Simulation summary

Calculations on Pb3Hg2Se2Te3 [Immm] with MACE-MPA-0 (machine-learned potential) yield a volume of 30.9 Å³/atom.